compound	case	functional	Rh-F internuclear distance for the bond broken in going from reactants to products [Å]	MBO of the Rh–F bond that breaks in the reaction	H-N internuclear distance for the bond broken in going from reactants to products [Å]	MBO of the H–N bond that breaks in the reaction	rhodium–nitrogen distance for the bond that the reaction forms [Å]	Mayer bond index of the Rh-N bond that the reaction creates
exit-channel complex of the gas-phase protolysis RhF6 + HN(CH3)2 ⟶ Rh(N(CH3)2)F5 + HF	quartet	ωB97X-D3(BJ)	3.58	0.00	2.74	0.00	2.02	0.61